Computed values

In₃GaN₄ (space group P-4m2, tetragonal); GGA-PBEsol (remark: without LO-TO splitting); top optical phonon 604 cm⁻¹
Li₅PS (space group P4/mmm, tetragonal); BEEF-vdW (remark: without LO-TO splitting); top optical phonon 550 cm⁻¹
MgBeGeSiAs₄ (space group I-4, tetragonal); r²SCAN (remark: without LO-TO splitting); top optical phonon 474 cm⁻¹
Be₂Hg₂Zn₃Te₇ (space group R3m, rhombohedral); r²SCAN (remark: without LO-TO splitting); top optical phonon 467 cm⁻¹
RuRhGa2 (space group P4/mmm); HSE (remark: without LO-TO splitting); top optical phonon 261 cm⁻¹
1T-SnSe₂, uniaxially strained by +1.5% along [11-20]; PET-OMat-S+D3(BJ) (machine-learned potential) (remark: without LO-TO splitting); top optical phonon 235 cm⁻¹
Mg₂YSi₂ (space group P4/mmm, tetragonal), ε_biax = -1.6% in the (001) plane; GGA-PBEsol (remark: without LO-TO splitting); top optical phonon 478 cm⁻¹
Ta₂NiIrPt₂Zn₂ (space group C222, orthorhombic); r²SCAN (remark: without LO-TO splitting); top optical phonon 223 cm⁻¹
NbNi3 (space group Pmmn); PET-OMat-S (machine-learned potential) (remark: without LO-TO splitting); top optical phonon 259 cm⁻¹
AsFCl2 (space group Cm), at 4.5 GPa; SevenNet-0+D3(BJ) (machine-learned potential) (remark: without LO-TO splitting); top optical phonon 501 cm⁻¹
Cd₄STe₃ (space group Pmm2, orthorhombic); GGA-PBEsol (remark: without LO-TO splitting); top optical phonon 255 cm⁻¹
Cs3Ag2Cl2Br3 (space group I4/mmm), +1% uniaxial strain along [110]; GGA-PBEsol (remark: without LO-TO splitting); top optical phonon 196 cm⁻¹